Calculated properties

r2SCAN+rVV10 run on a shorted capacitor of wurtzite Al0.67Sc0.33N (0001) between Ti-ended TiN(111) electrodes, 8 cation planes thick, ordered alloy with zigzag chains of the rarer cation, rock-salt TiN strained to fit the film, single domain, with 1/3 O added for each outermost cation at its top interface (remark: not checked against measurements; the electrode is strained by up to 5.6%; an interface reacted; sensitive to spin; carriers spilled into the film in r2SCAN+rVV10, so barriers and fields reflect a pinned band edge, not the interface) finished: ΔΦBn (mean of top and bottom interfaces, up minus down polarization) = 0.33 eV